According to r2SCAN+rVV10, bulk polar orthorhombic (Pca21) HfO2 (remark: not checked against measurements) has a volume per cation of 33.00 Å³ and an energy above the bulk monoclinic (P21/c) polymorph of 44.8 meV per cation.